Simulation summary

interstitial C at the coincidence interface of tetragonal MoSi2(110) with O-terminated α-quartz SiO2(0001), 1.59 nm² of interface per solute atom, surface cell ratio 9:7, relative rotation 19°, residual SiO2 strain 4.4% / 4% / DFT-r2SCAN (remark: not checked against measurements; an idealized interface, with no sites tried inside the SiO2; the partner has distorted; the conductor would break within itself first; the fracture surfaces are metastable; the bare oxygen-rich face may have a lower form) / E_seg^FS, interstitial solute from bulk MoSi2 to the MoSi2 fracture surface (negative = bound) -4.57 eV